DFT results

[r2SCAN+rVV10] bare (111) face of platinum, acetylacetone (enol) adsorbed, 1.07 nm² surface unit cell (remark: its electronic state is in doubt): shortest distance from the molecule's C to the surface's Pt = 2.10 Å, shortest distance from the molecule's O to the surface's Pt = 2.18 Å, elongation of the molecule's most stretched C-C bond on adsorption = 9 %, net Bader charge of the adsorbed molecule = -0.05 e